HSE predicts that Pt_Pd (site 3 of 3) in La2Pd4InSi3 (lanthanum palladium indium silicide) (P-4m2) (substituted fraction x = 1/16) has a substitution energy of -0.53 eV.

PET-OMat-S (machine-learned potential) gives the La-Pt-Ni compound La3Pt3Ni (Imm2) a shear modulus (Hill average) of 18.46 GPa, a Young's modulus (Hill average) of 51.61 GPa, a Poisson's ratio (Hill average) of 0.398, a longitudinal speed of sound in a polycrystal of 3.210 km/s, a transverse speed of sound in a polycrystal of 1.322 km/s and an elastic Debye temperature of 154.8 K.

r²SCAN gives P_N (next to 6 Nb) in ZrNb3N4 (zirconium niobium nitride) (P-6m2) (substituted fraction x = 1/16) a lattice constant a of 3.049 Å, a lattice constant c of 11.24 Å, a mean distance from the doped site to its 6 nearest neighbours of 2.357 Å and a change in volume per atom of 3.199 %.

GGA-PBEsol predicts that In2SnTe (indium tin telluride) (I-42d) (remark: doubtful: the k-points may have missed a band edge, or a crossing of bands) has a theoretical gap between filled and empty levels of 0.021 eV.

r2SCAN+SOC predicts that Zn_Ga in V-Pt-Ga compound V6PtGa (Pm-3) (substituted fraction x = 1/4) has a density of states within about 0.4 eV of the Fermi level of 1.093 states/eV per atom.

HSE predicts that the (10-10) face of Ba-Zn compound BaZn (P6_3/mmc) (12.0-Å-thick slab) has a theoretical band gap of 0.00 eV.

MACE-MPA-0 (machine-learned potential) predicts that ordered Hf0.5Zr0.5Ir2Zn (I-4m2) has an elastic constant C44 of 103.0 GPa, a highest zone-centre vibration of the computed cell of 231.0 cm⁻¹, a Poisson's ratio (Hill average) of 0.363, a longitudinal speed of sound in a polycrystal of 4.344 km/s, a transverse speed of sound in a polycrystal of 2.017 km/s and an elastic Debye temperature of 270.0 K.

mBEEF gives MnPd12Sb3 (manganese palladium antimonide) (P4/mmm) a density of states within about 0.4 eV of the Fermi level of 0.418 states/eV per atom, a spin polarisation near the Fermi level of -5.05 % and a largest spin moment on one atom of 4.266 μB.